We ran DFT-PBEsol on the band of the O-H stretch of weakly hydrogen-bonded OH bonded to Si (the lower in wavenumber of 2 such; 2 modes per cell) at the reacting site before the step O-H* + SiMe3(NC4H8) → O-SiMe2(NC4H8)* + CH4 on α-cristobalite SiO2(101) with 4.9 single silanols per nm² (1.6 nm² cell) (remark: not checked against measurements) and found that its absolute IR intensity A per cell (E-field perpendicular to the surface) is 28 km/mol.